With rev-vdW-DF2, we obtain for InAlN<sub>2</sub> (No. 51) an E<sub>f</sub> of -0.2 eV/atom.